DFT results

Formula, Symmetry, Theory, Result
MoCr2Ni9, "P4/mmm, tetragonal", r2SCAN, unscreened free-electron (Drude) plasma energy 3.03 eV; smallest eigenvalue of the unscreened plasma frequency tensor 2.18 eV; plasmonic quality factor −ε_1/ε_2 at 633 nm 0.07; solar-weighted absorptance of an optically thick sample 34 %; luminous transmittance of a 10 nm thick film 11 %; width of the hyperbolic region 0.00 eV
ScMnPt2, I4/mmm, r2SCAN, unscreened free-electron (Drude) plasma energy 5.11 eV; smallest eigenvalue of the unscreened plasma frequency tensor 3.66 eV; energy of the lowest plasmon mode 12.43 eV; plasmonic quality factor −ε_1/ε_2 at 633 nm 0.24; solar-weighted absorptance of an optically thick sample 40 %; luminous transmittance of a 10 nm thick film 30 %
LaGe2, "Cmmm, orthorhombic", r2SCAN, unscreened free-electron (Drude) plasma energy 5.31 eV; smallest eigenvalue of the unscreened plasma frequency tensor 3.91 eV; energy of the lowest plasmon mode 13.40 eV; plasmonic quality factor −ε_1/ε_2 at 633 nm 0.10; solar-weighted absorptance of an optically thick sample 41 %; luminous transmittance of a 10 nm thick film 28 %
CaCo4P2, "P42/mnm, tetragonal", r2SCAN, unscreened free-electron (Drude) plasma energy 2.23 eV; smallest eigenvalue of the unscreened plasma frequency tensor 1.59 eV; energy of the lowest plasmon mode 18.37 eV; plasmonic quality factor −ε_1/ε_2 at 633 nm 0.17; solar-weighted absorptance of an optically thick sample 42 %; luminous transmittance of a 10 nm thick film 26 %
CaYNi2, R3m, r2SCAN+rVV10, unscreened free-electron (Drude) plasma energy 3.19 eV; smallest eigenvalue of the unscreened plasma frequency tensor 2.96 eV; energy of the lowest plasmon mode 10.11 eV; plasmonic quality factor −ε_1/ε_2 at 633 nm 0.31; solar-weighted absorptance of an optically thick sample 43 %; luminous transmittance of a 10 nm thick film 35 %
Heusler Ni2VAl, -, r2SCAN, unscreened free-electron (Drude) plasma energy 3.56 eV; energy of the lowest plasmon mode 4.86 eV; optical transparency window width ΔE above the plasmon 0.00 eV; solar-weighted absorptance of an optically thick sample 45 %; luminous transmittance of a 10 nm thick film 15 %; average interband contribution to Im(ε) in the 800–2500 nm range 31
Sc2Ir4AlSi3, P-4m2, r2SCAN, unscreened free-electron (Drude) plasma energy 3.91 eV; smallest eigenvalue of the unscreened plasma frequency tensor 3.14 eV; energy of the lowest plasmon mode 20.57 eV; solar-weighted absorptance of an optically thick sample 45 %; luminous transmittance of a 10 nm thick film 28 %; width of the hyperbolic region 0.00 eV
Y3Mg2Ag3, "Immm, orthorhombic", r2SCAN, unscreened free-electron (Drude) plasma energy 4.06 eV; smallest eigenvalue of the unscreened plasma frequency tensor 3.71 eV; energy of the lowest plasmon mode 11.35 eV; plasmonic quality factor −ε_1/ε_2 at 633 nm 0.59; solar-weighted absorptance of an optically thick sample 35 %; luminous transmittance of a 10 nm thick film 36 %
Sr2Cu3Si2, "C2/m, monoclinic", r2SCAN, unscreened free-electron (Drude) plasma energy 3.89 eV; smallest eigenvalue of the unscreened plasma frequency tensor 2.85 eV; energy of the lowest plasmon mode 12.98 eV; plasmonic quality factor −ε_1/ε_2 at 633 nm 0.12; solar-weighted absorptance of an optically thick sample 48 %; luminous transmittance of a 10 nm thick film 35 %
L12 ScIr3, "Pm-3m, cubic", r2SCAN, unscreened free-electron (Drude) plasma energy 6.47 eV; energy of the lowest plasmon mode 12.85 eV; plasmonic quality factor −ε_1/ε_2 at 633 nm 0.32; solar-weighted absorptance of an optically thick sample 30 %; luminous transmittance of a 10 nm thick film 16 %; average interband contribution to Im(ε) in the 800–2500 nm range 58
Ca2PdSi2, "P4/mbm, tetragonal", r2SCAN, unscreened free-electron (Drude) plasma energy 2.69 eV; smallest eigenvalue of the unscreened plasma frequency tensor 1.75 eV; energy of the lowest plasmon mode 14.26 eV; solar-weighted absorptance of an optically thick sample 51 %; luminous transmittance of a 10 nm thick film 28 %; width of the hyperbolic region 0.00 eV
Ca3Pd8Pt, "R-3m, rhombohedral", r2SCAN, unscreened free-electron (Drude) plasma energy 3.17 eV; smallest eigenvalue of the unscreened plasma frequency tensor 2.46 eV; energy of the lowest plasmon mode 8.84 eV; plasmonic quality factor −ε_1/ε_2 at 633 nm 0.47; solar-weighted absorptance of an optically thick sample 37 %; luminous transmittance of a 10 nm thick film 27 %
SrY5Zn6, "Cmmm, orthorhombic", r2SCAN, unscreened free-electron (Drude) plasma energy 3.57 eV; smallest eigenvalue of the unscreened plasma frequency tensor 3.04 eV; energy of the lowest plasmon mode 12.44 eV; solar-weighted absorptance of an optically thick sample 46 %; luminous transmittance of a 10 nm thick film 28 %; width of the hyperbolic region 0.00 eV
Ba3Au4Bi2, "C2/m, monoclinic", r2SCAN+rVV10, unscreened free-electron (Drude) plasma energy 2.85 eV; smallest eigenvalue of the unscreened plasma frequency tensor 0.68 eV; energy of the lowest plasmon mode 9.97 eV; solar-weighted absorptance of an optically thick sample 55 %; luminous transmittance of a 10 nm thick film 27 %; width of the hyperbolic region 0.26 eV
Sr3Pd2Sn3, "Cmcm, orthorhombic", r2SCAN, unscreened free-electron (Drude) plasma energy 3.10 eV; smallest eigenvalue of the unscreened plasma frequency tensor 2.54 eV; energy of the lowest plasmon mode 11.39 eV; solar-weighted absorptance of an optically thick sample 48 %; luminous transmittance of a 10 nm thick film 33 %; width of the hyperbolic region 0.00 eV
LaPd4Sn12, "Im-3, cubic", r2SCAN, unscreened free-electron (Drude) plasma energy 3.31 eV; energy of the lowest plasmon mode 13.30 eV; plasmonic quality factor −ε_1/ε_2 at 633 nm 0.24; solar-weighted absorptance of an optically thick sample 32 %; luminous transmittance of a 10 nm thick film 14 %; average interband contribution to Im(ε) in the 800–2500 nm range 57